At the r2SCAN level, orthorhombic ScHf2Zr7 [Immm] shows a states at the Fermi level of 0.94 per eV per atom.
At the r2SCAN level, hexagonal Pt2GaSi2 [P63/mmc] shows an absorption of a small sphere in water (400 to 700 nm) of 17 μm²/μm³ and an absorption of a small sphere in water (700 to 1350 nm) of 6.5 μm²/μm³.
According to r2SCAN, orthorhombic CaRh2In3 [Cmcm] has a mean Bader charge (Ca) of 1.37 e, a mean Bader charge (Rh) of -0.99 e and a mean Bader charge (In) of 0.20 e.
According to r²SCAN with spin–orbit coupling, C30H37NO6 [P1] has a valence spin splitting of 0.00 meV and a conduction spin splitting of 0.00 meV.